Calculations on the reaction N-H* + Hf(MeCp)2Me(OMe) → N-Hf(MeCp)2(OMe)* + CH4 (first ligand exchange) on β-Si3N4(0001) bearing 6.0 NH2 groups and 6.0 NH groups per nm² (1.50 nm² simulation cell) with rev-vdW-DF2//r2SCAN+rVV10 (remark: r2SCAN+rVV10 missed its lab check on barriers) yield an activation barrier relative to the adsorbed state of 1.58 eV, an E_TS − E(separated reactants) of 0.93 eV, a barrier for the back reaction of the adsorbed products of 2.11 eV and an effective energy barrier including the desorption step (largest climb from any state to any later state) of 1.58 eV.

Calculations on the reaction GeH2(g) + H* → GeH3* (insertion in a surface bond) at a surface Si atom on Si(110):H (1.25 nm² simulation cell) with ωB97M-V//r2SCAN+rVV10 (remark: not checked against measurements) yield an activation barrier relative to the adsorbed state of 0.29 eV, an E_TS − E(separated reactants) of -0.38 eV and a barrier for the reverse reaction of 1.56 eV.

With rev-vdW-DF2//r2SCAN+rVV10, we obtain for the reaction pyridine → C5H4N* + H* (by C-H scission) on OH-covered Cu2O(100) (5.6 bridging OH per nm²), a model for native Cu oxide (1.43 nm² periodic slab model) (remark: r2SCAN+rVV10 missed its lab check on barriers) an activation energy from the adsorbed state of 1.64 eV and an energy of the transition state with respect to the separated reactants of 0.98 eV.

With optB88-vdW//r2SCAN+rVV10, we obtain for the reaction H2 → H* + H* (on the surface's metal atoms) on Cu(100), with half a layer of Cl in fourfold hollows (c(2×2)) (1.01 nm² cell) (remark: r2SCAN+rVV10 missed its lab check on barriers) an activation energy from the adsorbed state of 1.83 eV and an energy of the transition state with respect to the separated reactants of 1.77 eV.

With rev-vdW-DF2//r2SCAN+rVV10, we obtain for the reaction O-Sn(NMe2)3* + OH → O-Sn(NMe2)2(NMeCH2)* + H2O (hydrogen abstraction by a radical; following O-H* + Sn(NMe2)4 → O-Sn(NMe2)3* + HNMe2; the grafted Sn is bonded to one O of the surface) on alpha-cristobalite SiO2 (101) surface, single silanol coverage 4.9 /nm² (1.63 nm² simulation cell) (remark: not checked against measurements; depends on whether the radical takes a hydrogen bond; the surface has already gained unpaired spins) an activation barrier relative to the adsorbed state of 0.52 eV and an effective energy barrier including the desorption step (largest climb from any state to any later state) of 0.75 eV.

With optB88-vdW//r2SCAN+rVV10, we obtain for the reaction InMe3 → InC2H6* + CH3* (InMe3 = trimethylindium) on amorphous Al2O3 film surface with an areal OH density of 7.2/nm² (1.11 nm² periodic slab model) (remark: r2SCAN+rVV10 missed its lab check on barriers; includes a surface proton's move; one patch of a glass that a learned potential made; the slab has a lower form) an activation energy from the adsorbed state of 0.36 eV.

With r2SCAN+rVV10, we obtain for the reaction H* + H* → H2(g) (recombinative desorption) at neighbouring atoms of two dimers in one row (Si-H and Si-H) on H-covered Si(001)-2×1, with one Sb atom as the first atom's partner in its dimer (no H on Sb, 2.36 nm² cell) (remark: this method missed its lab check on barriers) an activation barrier of 2.35 eV, a barrier for the back reaction of the adsorbed products of 0.07 eV and an effective energy barrier including the desorption step (largest climb from any state to any later state) of 2.35 eV.

With optB88-vdW//r2SCAN+rVV10, we obtain for the reaction Mo(CO)5* + H2 → Mo(CO)4(H2)* + CO on amorphous Ta2O5 with 4.7 OH per nm², carrying the product of Mo(CO)6 → Mo(CO)5* + CO (1.27 nm² cell) (remark: not checked against measurements; one patch of a glass that a learned potential made; the adsorbed and transition states count from slightly different forms of the surface; the ligand could probably leave far faster unaided; the reference surface relaxed to a lower form; the saddle may be that of another motion; the slab has a lower form) an activation energy from the adsorbed state of 1.07 eV.